Simulation summary

HSE06 on r2SCAN geometries gives an O atom (bonded to 3 In and 1 Ga; 2.60 Å from the defect) at an O vacancy holding two H (charge +2; as one H on metal and a hydroxyl; the missing O was bonded to 3 In; nearest metals In at 1.8 Å, In at 2.2 Å, In at 2.3 Å, In at 3.7 Å and In at 3.7 Å) in indium gallium oxide (amorphous, 3 In per 1 Ga) (remark: such values missed their lab check; a learned potential made the glass) a ¹⁷O NMR quadrupolar coupling parameter C_Q of -1.67 MHz.